Simulation summary

r²SCAN+rVV10 run on otherwise hydrogen-covered germanium (001)-(2×1) surface, reaction C2H4(g) → C2H4* (addition to dangling bonds; one C atom bonds to each site) at the two atoms of one dimer (bare Ge and bare Ge), 2.56 nm² surface cell finished: length of the new C-Ge bond in the product (shorter of two) = 2.03 Å, length of the new C-Ge bond in the product (longer of two) = 2.03 Å
r²SCAN+rVV10 run on otherwise chlorine-covered silicon (001)-(2×1) surface, reaction C2H2(g) → C2H2* (addition to dangling bonds; one C atom bonds to each site) at the two atoms of one dimer (bare Ge and bare Ge), 2.36 nm² surface cell finished: length of the new C-Ge bond in the product (shorter of two) = 1.97 Å, length of the new C-Ge bond in the product (longer of two) = 1.97 Å